tBuCOOH adsorbed on bare Cu(111) (coverage 1.14 per nm², intact) was studied in vdW-DF2, where its d_min(O_ads-Cu_surf) equals 2.37 Å.